B2 ZrRu (space group Pm-3m), neutral Zr-on-Ru antisite, 32-atom cell, Zr-rich by DFT-PBEsol → defect formation energy 0.98 eV
Mg₂Sn₂As₃ (space group R3m), neutral Sn vacancy defect (3-fold site), vs. pure elements, 28 atoms/cell by DFT-PBE → defect formation energy 0.83 eV